{"compound": "Ba3SrSn2O8", "space_group": "Amm2", "method": "DFT-r2SCAN", "electron effective mass m* [m_0]": 0.39}